Calculated properties

monoclinic intermetallic Sc4Rh2In5 (P2/m, No. 10) / r²SCAN / dNN(Sc–Rh): 2.60 angstrom / dNN(Rh–In): 2.84 angstrom / nearest-neighbour In–In distance: 2.99 angstrom
tetragonal intermetallic Ir2TiIn (I4/mmm, No. 139) / r²SCAN / dNN(Ir–In): 2.75 angstrom / dNN(Ir–Ti): 2.75 angstrom
orthorhombic HgH2SeBr2 (Cmc2_1, No. 36) / r2SCAN+rVV10 / dNN(H–Se): 1.49 angstrom / dNN(H–Br): 2.50 angstrom / dNN(Hg–Se): 2.66 angstrom
V3Se2S2 (C2/m) / r²SCAN / dNN(V–S): 2.37 angstrom / dNN(V–Se): 2.58 angstrom
KCdRuCl6 (P312) / r2SCAN+rVV10 / dNN(Ru–Cl): 2.37 angstrom / dNN(Cd–Cl): 2.63 angstrom / dNN(K–Cl): 3.06 angstrom
monoclinic europium cobalt oxide EuCo3O6 (C2/m, No. 12) / r2SCAN+U / dNN(Co–O): 1.91 angstrom / dNN(Eu–O): 2.33 angstrom
SrNiSb (P63/mmc) / r2SCAN+rVV10 / dNN(Ni–Sb): 2.50 angstrom / dNN(Sr–Ni): 3.40 angstrom
monoclinic nickel indium gallium arsenide Ni7In2GaAs2 (C2/m, No. 12) / r²SCAN / dNN(Ni–As): 2.31 angstrom / dNN(Ni–Ga): 2.51 angstrom / dNN(Ni–In): 2.51 angstrom / nearest-neighbour Ni–Ni distance: 2.51 angstrom
triclinic Rb4PoO4 (P-1, No. 2) / r²SCAN / dNN(Po–O): 2.02 angstrom / dNN(Rb–O): 2.79 angstrom
monoclinic Zr2Ir2SbAs (Pm, No. 6) / r²SCAN / dNN(Zr–Ir): 2.63 angstrom / dNN(Ir–As): 2.64 angstrom / dNN(Ir–Sb): 2.70 angstrom
cubic intermetallic V2IrAl (F-43m, No. 216) / r²SCAN / dNN(V–Al): 2.62 angstrom / dNN(V–Ir): 2.62 angstrom / nearest-neighbour V–V distance: 2.62 angstrom
orthorhombic intermetallic Mn2Rh (Cmcm, No. 63) / r²SCAN / nearest-neighbour Mn–Mn distance: 2.62 angstrom / dNN(Mn–Rh): 2.65 angstrom
orthorhombic intermetallic MgZnAl4 (Pmmm, No. 47) / r²SCAN / dNN(Zn–Al): 2.74 angstrom / nearest-neighbour Al–Al distance: 2.75 angstrom / nearest-neighbour Mg–Mg distance: 2.91 angstrom
orthorhombic barium titanium nitride BaTi4N6 (Cmcm, No. 63) / r²SCAN / dNN(Ti–N): 1.88 angstrom / dNN(Ba–N): 2.64 angstrom
orthorhombic Hg2P3Br (Pbcn, No. 60) / r²SCAN / nearest-neighbour P–P distance: 2.20 angstrom / dNN(Hg–P): 2.45 angstrom / dNN(Hg–Br): 3.21 angstrom
orthorhombic RbGe2N3 (Cmc2_1, No. 36) / r²SCAN / dNN(Ge–N): 1.77 angstrom / dNN(Rb–N): 2.81 angstrom
triclinic C26H30N2NiO4P2S4 (P-1, No. 2) / r2SCAN+rVV10 / dNN(N–Ni): 2.09 angstrom
triclinic C22H22O4 (P-1, No. 2) / r2SCAN+rVV10 / dNN(C–H): 1.08 angstrom / dNN(C–O): 1.22 angstrom / nearest-neighbour C–C distance: 1.35 angstrom
monoclinic Tl2TiI4Br2 (C2/m, No. 12) / r2SCAN+rVV10 / dNN(Ti–Br): 2.47 angstrom / dNN(Ti–I): 2.76 angstrom / dNN(Tl–Br): 3.39 angstrom
monoclinic intermetallic La3Ga3Al (C2/m, No. 12) / r²SCAN / nearest-neighbour Ga–Ga distance: 2.62 angstrom / dNN(Ga–Al): 2.64 angstrom / dNN(La–Ga): 3.19 angstrom
orthorhombic intermetallic Y4NiGa3 (Pmm2, No. 25) / r²SCAN / dNN(Ni–Ga): 2.50 angstrom / nearest-neighbour Ga–Ga distance: 2.62 angstrom / dNN(Y–Ni): 2.92 angstrom / dNN(Y–Ga): 3.01 angstrom
BiCm3O7 (Cmcm) / r²SCAN / dNN(Bi–O): 2.10 angstrom / shortest Cm–O bond length: 2.29 angstrom
Cs6Au2Br3Cl (C2/m) / r2SCAN+rVV10 / dNN(Cs–Cl): 3.50 angstrom / dNN(Cs–Au): 3.57 angstrom / dNN(Cs–Br): 3.58 angstrom
Rb2WAs2O9 (P-1) / r²SCAN / dNN(As–O): 1.63 angstrom / dNN(W–O): 1.73 angstrom / dNN(Rb–O): 2.79 angstrom